DFT results

Crystal, Symmetry, Case, Functional, Computed band gap [eV]
Zn2Hg4S3Te3, "P3m1, trigonal", under an applied pressure of 4.5 GPa, r2SCAN, 0.00